{"formula": "a-InZnO (In:Zn = 1:1)", "case": "O atom (bonded to 2 In and 2 Zn; to 3 In and 1 Zn without the defect; 2.39 Å from the defect) at an O vacancy (charge 0; the missing O was bonded to 1 In and 3 Zn; nearest metals Zn at 1.5 Å, Zn at 1.7 Å, Zn at 1.7 Å, Zn at 2.7 Å and In at 3.0 Å)", "xc": "LAK on r2SCAN geometries", "remark": "such values missed their lab check; a learned potential made the glass; it may ionize in a larger cell; includes a lasting rearrangement of the glass", "quadrupole coupling C_Q of ¹⁷O [MHz]": -2.21}
{"formula": "4H-SiC", "case": "B_i defect, in its lowest form at each charge", "xc": "HSE06", "remark": "not checked against measurements", "relaxation volume (charge +2, Fermi level at the valence band top) [Å³]": 2.6, "relaxation volume (charge +2, Fermi level at the conduction band bottom) [Å³]": 3.4, "slope of the formation energy with tensile biaxial strain in the (001) plane (charge +2, Fermi level at the valence band top) [meV/%]": -52, "slope of the formation energy with tensile strain under uniaxial stress along [100] (charge +2, Fermi level at the valence band top) [meV/%]": -21}
{"formula": "Al_Ga-H complex near the a-HfO2/a-InGa3Zn2O8 interface", "case": "3.0 Å into the amorphous InGa3Zn2O8 from interface 1", "xc": "r2SCAN", "remark": "one site in one model; not checked against measurements", "binding energy (positive if bound) relative to a free H atom (Fermi level at the VBM of amorphous InGa3Zn2O8) [eV]": 4.99, "binding energy (positive if bound) relative to a free H atom (Fermi level at mid-gap of amorphous InGa3Zn2O8) [eV]": 4.14, "binding energy (positive if bound) relative to a free H atom (Fermi level at the CBM of amorphous InGa3Zn2O8) [eV]": 3.28}
{"formula": "clean (111) surface of copper", "case": "acetone adsorbed, 0.88 nm² cell, gas at 10 Pa", "xc": "transition-state theory on rev-vdW-DF2//r2SCAN+rVV10", "remark": "this method missed its lab check on desorption", "log10 of the equilibrium fractional coverage by the intact molecule, ignoring reactions (250 °C)": -8.1}
{"formula": "Rh1 Si1", "sg": "Pnma, no. 62", "case": "freestanding NW (wire axis ∥ [010], D = 0.75 nm), 10 atoms per repeat, as Rh5Si5, 300 K, current along the wire", "xc": "r2SCAN", "remark": "not checked against measurements; magnetic here, unlike the bulk, perhaps spuriously; functionals differ widely on its moments; its moments gain little, and may vanish with more k-points", "ballistic conductance [G₀]": 2.72, "ballistic conductance per cross-sectional area [×10¹⁵ S/m²]": 0.476, "ratio to the bulk's ballistic conductance per area": 1.26, "ratio to the bulk's conductivity (at the same constant relaxation time)": 0.915, "share of the ballistic conductance in the majority spin channel [%]": 46}
{"formula": "skutterudite RhP3", "xc": "rev-vdW-DF2", "remark": "not checked against measurements", "harmonic enthalpy of formation at 298 K (from solid Rh and black phosphorus) [eV/atom]": -0.599}
{"formula": "bare NiAl(110)", "case": "reaction Hf(NMe2)4 → C8H23HfN4* + H* (by C-H scission; Hf(NMe2)4 = tetrakis(dimethylamido)hafnium) at a full inhibitor layer of aniline (bound by aniline → C6H6N* + ½ H2; 4.3 per nm²), 0.92 nm² cell, gas at 10 Pa", "xc": "transition-state theory on rev-vdW-DF2//r2SCAN+rVV10", "remark": "not checked against measurements; a higher saddle may lie on the way; an unconfirmed saddle; the inhibitors move aside, over an unknown barrier; with estimated vibrations", "log10 of the net rate per site in s⁻¹, ignoring competing reactions (150 °C)": -36.4, "log10 of the net rate per site in s⁻¹, ignoring competing reactions (250 °C)": -30.8, "log10 of the net rate per site in s⁻¹, ignoring competing reactions (350 °C)": -26.9}
{"formula": "carbon atom replacing tin in a free-standing 1T-SnS2 monolayer", "xc": "r2SCAN+rVV10", "remark": "not checked against measurements", "formation energy when neutral (from graphite and α-Sn) [eV]": 4.72}
{"formula": "gas-phase reaction e + RuOF2 → RuOF + F⁺ + 2e", "xc": "CCSD(T)//ωB97X-D3(BJ)", "remark": "not checked against measurements; some of this molecule's thresholds have a large triples correction; a ground state's spin is unsure", "thermochemical threshold energy at 0 K [eV]": 21.52}
{"formula": "gas-phase ion-pair formation e⁻ + SnH3(NMe2) → SnH3⁻ + NMe2⁺ + e⁻", "xc": "B2GP-PLYP-D3(BJ)//ωB97X-D3(BJ)", "remark": "not checked against measurements; a ground state's spin is unsure; the ion is taken intact, though it has a lower isomer", "thermochemical threshold energy at 0 K [eV]": 9.57}
{"formula": "dissociation of an isolated BHCl molecule into BH and Cl⁻ upon capture of a free electron", "xc": "PBE0-D3(BJ)//ωB97X-D3(BJ)", "remark": "not checked against measurements", "thermochemical threshold energy at 0 K [eV]": 1.26}
{"formula": "Cl on O's site in amorphous In-Ga oxide (In:Ga = 1:2)", "case": "mean over sites", "xc": "DD-PBE0", "remark": "a learned potential made the glass; not checked against measurements", "reaction energy of filling the O vacancy (negative if favourable) (from ½Cl2, charge 0 when empty and +1 when filled, Fermi level at the conduction band minimum) [eV]": -1.13, "reaction energy of filling the O vacancy (negative if favourable) (from ½Cl2, charge +2 when empty and +1 when filled, Fermi level at the conduction band minimum) [eV]": -2.11}
{"formula": "the reaction W(C6H6)* → W(cyclo[CCHCHCHCHCH])* + H* on Si-terminated tetragonal WSi2(112)", "xc": "harmonic transition-state theory on optB88-vdW//rev-vdW-DF2", "remark": "the same calculation in rev-vdW-DF2 missed its lab check on barriers", "log10 of the forward rate constant in s⁻¹ (200 °C)": -4.3, "log10 of the forward rate constant in s⁻¹ (300 °C)": -1.2, "log10 of the forward rate constant in s⁻¹ (400 °C)": 0.9, "log10 of the backward rate constant in s⁻¹ (300 °C, per site at unit coverages)": -4.1}
{"formula": "OH adsorbed on Si(100)-(2×1) with one NH2 and one H per dimer, all NH2 on the same side of the row", "case": "coverage 0.85 per nm², intact", "xc": "r2SCAN+rVV10", "remark": "not checked against measurements; a bond of the surface opens", "adsorption energy (negative if bound) [eV]": -2.93}
{"formula": "the reaction AlH(Me-amd)* → AlH* + Me-amd* on Al/Ir-terminated IrAl(110)", "case": "Me-amd: N,N'-dimethylacetamidinate", "xc": "harmonic transition-state theory on RPBE//rev-vdW-DF2", "log10 of the backward rate constant in s⁻¹ (300 °C, per site at unit coverages)": 9.2}
{"formula": "bare Mo(110)", "case": "reaction MoCl5 → MoCl4* + Cl*, 1.12 nm² cell", "xc": "RPBE//r2SCAN+rVV10", "remark": "not checked against measurements", "reaction energy (from the separated reactants to the adsorbed products) [eV]": -4.75}
{"formula": "phosphosilicate glass (P/Si molar ratio 0.125, simulated as Si32P4O74)", "case": "reaction P=O + NH3 → P(NH2)-OH of one molecule with one P=O bond, at one 1.45 Å bond picked for a low transition state, with the attacked P bonded to 4 O, and the double bond's O to 1 P, with the molecule beside it, before it reacts", "xc": "r2SCAN+rVV10", "remark": "the glass is a bond-switching model; other bonds change too", "distance from the attacked P to the double bond's O [Å]": 1.46, "distance from the attacked P to the molecule's N [Å]": 3.76, "distance from the molecule's N to the transferred H [Å]": 1.02, "distance from the double bond's O to the transferred H [Å]": 3.27}
{"formula": "Ca1 In1 Rh1", "sg": "Pnma, no. 62", "case": "r2SCAN structure, axes b < a < c", "xc": "PBEsol + Boltzmann transport with a constant relaxation time", "remark": "the same calculation in r2SCAN missed its lab check on Hall coefficients for a constant mean free path; a component's sign depends on the scattering that is assumed", "ordinary weak-field Hall coefficient at 295 K (negative if electron-like) (field along a) [×10⁻¹⁰ m³/C]": -0.058, "ordinary weak-field Hall coefficient at 295 K (negative if electron-like) (field along b) [×10⁻¹⁰ m³/C]": -3.51, "ordinary weak-field Hall coefficient at 295 K (negative if electron-like) (field along c) [×10⁻¹⁰ m³/C]": 0.386, "ordinary weak-field Hall coefficient at 295 K (negative if electron-like) (averaged over directions) [×10⁻¹⁰ m³/C]": -1.06}
{"formula": "gas-phase reaction SiMe3(OEt) + NH3 → SiMe3(NH2) + EtOH", "xc": "transition-state theory on PBE0-D3(BJ)", "remark": "not checked against measurements; the barrier from the reactants' complex may be much higher", "log10 of the rate per molecule in s⁻¹ under 100 Pa of the co-reactant (200 °C)": -13.0, "log10 of the rate per molecule in s⁻¹ under 100 Pa of the co-reactant (300 °C)": -10.4, "log10 of the rate per molecule in s⁻¹ under 100 Pa of the co-reactant (400 °C)": -8.5}
{"formula": "a Si dangling bond (backed by three O) near the interface of SiO2 on Si0.5Ge0.5(001) strained to Si", "case": "3.2 Å into the amorphous SiO2 from interface 2", "xc": "HSE06", "remark": "one site in one model; this method missed its lab check", "effective correlation energy U (charge 0) [eV]": 1.40}
{"formula": "wurtzite Al0.67Sc0.33N with titanium substituted on 6.25% of cation sites and a compensating cation-vacancy concentration of 2.08% of cation sites", "case": "stress-free, one quasi-random Al28Sc16Ti3N48 cell, single domain", "xc": "HSE06", "remark": "not checked against measurements", "elastic constant C11 [GPa]": 302, "elastic constant C12 [GPa]": 158, "elastic constant C13 [GPa]": 133, "elastic constant C33 [GPa]": 164, "elastic constant C44 [GPa]": 115}
{"formula": "rhombohedral BaTiO3", "sg": "R3m, no. 160", "case": "B_O defect", "xc": "DD-RSH-CAM", "remark": "an unsure finite-size correction", "zero phonon line (hole capture at charge +4) [eV]": 3.53, "relaxation energy (hole capture at charge +4) [eV]": 1.15, "mean phonon energy (hole capture at charge +4) [meV]": 80, "lower bound on the Huang Rhys factor (hole capture at charge +4)": 14.4, "classical barrier to nonradiative capture (hole capture at charge +4) [eV]": 1.23, "emission peak if radiative (hole capture at charge +4) [eV]": 2.38}
{"formula": "gas-phase reaction PbH3 → PbH2 + H", "xc": "a collision-limit estimate on CCSD(T)//PBE0-D3(BJ)", "remark": "not checked against measurements", "log10 of an upper bound on the high-pressure rate constant in s⁻¹ (200 °C)": 1.5, "log10 of an upper bound on the high-pressure rate constant in s⁻¹ (300 °C)": 4.1, "log10 of an upper bound on the high-pressure rate constant in s⁻¹ (400 °C)": 5.8}
{"formula": "(101) face of alpha-cristobalite SiO2 carrying 4.9 hydroxyls per square nanometre as single silanols", "case": "C atom (in C13H17HfO4; bonded to H, O and 2 C) of the adsorbed product of the step O-Hf(MeCp)2(OMe)* + O3 → O-Hf(MeCp)(OMe)(MeCpO3)* (earlier: Hf(MeCp)2Me(OMe) binds at O-H and loses Me as CH4), coverage 0.61 per nm²", "xc": "r2SCAN ΔSCF on r2SCAN+rVV10 geometries", "remark": "not checked against measurements; the product may have lower forms", "core-level C 1s binding-energy shift (relative to C bonded to H, 2 C and Hf in gaseous Hf(MeCp)2Me(OMe), 1.42, 1.42 and 2.50 Å from its heavy neighbours) [eV]": 2.03, "initial-state part of the C 1s shift (relative to C bonded to H, 2 C and Hf in gaseous Hf(MeCp)2Me(OMe), 1.42, 1.42 and 2.50 Å from its heavy neighbours) [eV]": 2.34, "final-state (screening) part of the C 1s shift (relative to C bonded to H, 2 C and Hf in gaseous Hf(MeCp)2Me(OMe), 1.42, 1.42 and 2.50 Å from its heavy neighbours) [eV]": -0.31}
{"formula": "clean (111) surface of platinum", "case": "reaction MoCp2H2 → C10H11Mo* + H* (by C-H scission; MoCp2H2 = bis(cyclopentadienyl)dihydridomolybdenum), 1.07 nm² cell, gas at 10 Pa", "xc": "transition-state theory on optB88-vdW//r2SCAN+rVV10", "remark": "r2SCAN+rVV10 missed its lab check on sticking probabilities; its electronic state is in doubt; the adsorbed molecule has a nearly broken bond; with estimated vibrations", "Arrhenius activation energy of the reaction from the adsorbed state (250 °C) [eV]": 0.64, "log10 of the rate constant of the reaction from the adsorbed state in s⁻¹ (250 °C)": 7.5}
{"formula": "gas-phase reaction GeF4(thf) → GeF4 + THF", "case": "thf: tetrahydrofuran", "xc": "r2SCAN-D4//PBE0-D3(BJ)", "remark": "not checked against measurements", "bond dissociation enthalpy at 298 K [kJ/mol]": 59.6}
{"formula": "amidinate species IrO(Me-amd) adsorbed on a (111)-oriented iridium surface", "case": "Me-amd: N,N'-dimethylacetamidinate", "xc": "rev-vdW-DF2", "remark": "this method missed its lab check", "formation energy (against Ir(s), CH4(g), NH3(g), H2O(g) and H2(g)) [eV]": 4.38}
{"formula": "H_i at the a-SiO2/a-InGaZnO4 interface (model no. 2)", "case": "1.5 Å into the amorphous SiO2 from interface 1, bonded to 1 O at charge +1, bonded to 1 O at charge -1", "xc": "HSE06", "remark": "one site in one model; the H stays a proton, with its electrons on the stack's own atoms", "net spin moment (charge state 0) [μB]": 1, "length of the H atom's shortest bond, to O (charge state 0) [Å]": 0.966, "intrinsic atomic orbital (IAO) charge of the H atom (charge state 0) [e]": 0.43, "largest Hirshfeld spin of one atom, on In (charge state 0) [μB]": 0.47}
{"formula": "solid Ru(cod)(acac)2", "case": "molecular crystal, space group P21/c, 4 formula units per primitive cell", "xc": "r2SCAN+rVV10//rev-vdW-DF2", "remark": "the same calculation in rev-vdW-DF2 missed its lab check on differences between like compounds", "static sublimation energy (no vibrations) [kJ/mol]": 135.8, "sublimation enthalpy at 298 K (estimated as the static energy minus 2RT) [kJ/mol]": 130.8}
{"formula": "gas-phase dissociative electron attachment e⁻ + GaH2(NMe3) → GaH(NMe3) + H⁻", "xc": "ωB97M-V//ωB97X-D3(BJ)", "remark": "not checked against measurements", "thermochemical threshold energy at 0 K [eV]": 1.18}
{"formula": "gas-phase reaction Ga(NiPr2)3 → GaH(NiPr2)2 + iPrN=CMe2", "xc": "PBE0-D3(BJ)", "remark": "not checked against measurements", "activation enthalpy at 298 K (one step) [kJ/mol]": 147.9, "activation entropy at 298 K and 1 bar (one step) [J/(mol K)]": -18}
{"formula": "bilayer of GaSe-type In2SSe (Se-In-In-S from the bottom) on InSe in AbbA CbbC stacking", "case": "sites lettered from the bottom, anions in capitals, strained to a common lattice", "xc": "rev-vdW-DF2", "remark": "not checked against measurements; sensitive to the choice of valence shells", "energy relative to AbbA BaaB stacking [meV per unit cell]": -6.41, "interlayer spacing between the facing atomic planes [Å]": 2.974}